Computed values

Calculations on the (010) surface of W3Re [Immm] (8.9 Å film) with MACE-MPA-0 (machine-learned potential) yield a surface energy σ of 2.99 J m⁻².
With PET-OMAD-S (machine-learned potential), we obtain for the (11-20) surface of TaNbN2 [P-6m2] (8.9 Å film) a surface energy σ of 2.55 J m⁻².
Calculations on the neutral Mg_{In} defect (next to 10 In and 2 Mg) in hexagonal MgIn5 [P-62m, no. 189] (36-atom supercell, In-rich conditions) with DFT (PBE) yield a formation energy of -0.07 eV.
Calculations on tetragonal Bi2TiAlO6 [I4mm, no. 107] with DFT (PBE) yield a theoretical E_gap of 0.00 eV.
With SCAN, we obtain for a neutral Al-on-Ru antisite in NbRu2Al [Fm-3m] (32-atom cell, from the pure elements) (remark: doubtful: it includes the strain energy of another functional's geometry) a formation energy of 1.72 eV.
With DFT (PBE), we obtain for a (110) slab of cubic AuPdZn2 [Fm-3m, no. 225] (t_film = 6.6 Å) an average DOS within approximately ±0.2 eV of the Fermi level of 0.371 states/eV per atom.
With r2SCAN meta-GGA, we obtain for a (100) film of RhCo (approximately 8 Å in thickness, {0001}-oriented in the parent hexagonal frame, ruthenium in place of the outermost cobalt) a magnetic moment of 0.80 μB per atom.
Calculations on the neutral Ge_{i} defect in trigonal Sn2SiGe3 [P3m1, no. 156] (24 atoms per supercell) with DFT (PBEsol) yield a maximum host-atom displacement Δr_max of 1.661 Å.
With rev-vdW-DF2, we obtain for a sheet of rhombohedral GeIn2Te4 [R3m, no. 160] (N = 2 layers) (remark: doubtful) a work function Φ of 5.31 eV.
Calculations on a neutral Ge interstitial in beta-Ge3N4 [P63/m] (42-atom cell) with DFT (PBEsol) (remark: doubtful: the moment doesn't fit the electron count, so bands are partly filled on this k-mesh) yield a net magnetic moment of the simulation cell (spin only) of 0.778 μB and a largest single-site spin moment (m_max) of 0.252 μB.
Calculations on a (100) slab of orthorhombic FeSbAs [Pmn2_1, no. 31] (t_film = 6.0 Å) with DFT (PBE) (remark: doubtful) yield a surface energy σ of 1.12 J m⁻².
With PW91, we obtain for B20 PtAl [P2_13, no. 198] (remark: doubtful) an average DOS within approximately ±0.2 eV of the Fermi level of 0.186 states/eV per atom.
Calculations on a (010) slab of sinoite (disilicon dinitride oxide) (t_film = 8.3 Å) with PET-OMat-S+D3(BJ) (machine-learned potential) yield a surface energy σ of 2.33 J m⁻².
With DFT (PBE), we obtain for rhombohedral InAlGa2O6 [R3, no. 146] a mixing enthalpy with respect to R3 InAl3O6 and R3 InGa3O6 of 1.424 meV atom⁻¹.
Calculations on the (001) surface of scheelite-type YAsO4 [I41/a] (5.6 Å film) with DFT (PBEsol) yield an electron affinity (EA) of 3.66 eV.
With r2SCAN meta-GGA, we obtain for TiMoC [I-4m2] a formation energy of -0.47 eV atom⁻¹.